When Ba_Sr in SrPd3Au2 [P6/mmm] (1 in 6) is calculated with TM, the density of states within about 0.4 eV of the Fermi level is 0.596 states/eV per atom.
We ran DFT-LDA on Au_Pt in Cu3Au-type PtNi3 (1 in 8) and found that its density of states within about 0.4 eV of the Fermi level is 1.640 states/eV per atom, its spin polarisation near the Fermi level is -43.30 %, its net spin moment of the cell is 16.75 μB and its largest spin moment on one atom is 0.605 μB.
We ran optPBE-vdW on Ga2Al2AsSb3 [P3m1] and found that its density of states within about 0.4 eV of the Fermi level is 0.049 states/eV per atom.
When LaPdGeN [P4/nmm] is calculated with v2-sregTM, the density of states within about 0.4 eV of the Fermi level is 0.379 states/eV per atom.
When v_N (q = 0) (site 4 of 5) in Hf3Zr3CN5 [Pmm2] (24-atom cell) is calculated with AM05, the density of states within about 0.4 eV of the Fermi level is 0.317 states/eV per atom.
When v_Mn (q = 0) in MnAu5Al [P4/mmm] (28-atom cell) is calculated with DFT (PBEsol), the density of states within about 0.4 eV of the Fermi level is 0.369 states/eV per atom, the spin polarisation near the Fermi level is -7.66 %, the net spin moment of the cell is 4.534 μB and the largest spin moment on one atom is 4.246 μB.
When Se_S in AuAg2S2 [I4/mmm] (1 in 10) is calculated with rVV10, the density of states within about 0.4 eV of the Fermi level is 0.241 states/eV per atom.
We ran HISS on Y2IrPd3Ga4 [P-4m2] and found that its density of states within about 0.4 eV of the Fermi level is 0.402 states/eV per atom.
When TiIrAu [C2/m] is calculated with BLYP, the density of states within about 0.4 eV of the Fermi level is 0.640 states/eV per atom.
We ran DFT (PBEsol) on SrCaSiGeN2 [Pm] and found that its density of states within about 0.4 eV of the Fermi level is 0.190 states/eV per atom.
We ran HSE06 hybrid DFT on Bi_Pt in Pt3In2 [P63/mmc] (1 in 24) and found that its density of states within about 0.4 eV of the Fermi level is 0.217 states/eV per atom.
We ran DFT (PBEsol) on Hf_Ca in Ba7Ca [Fm-3m] (1 in 4) (remark: doubtful: a missing or small moment may come from starting with too little spin, or none) and found that its density of states within about 0.4 eV of the Fermi level is 1.685 states/eV per atom.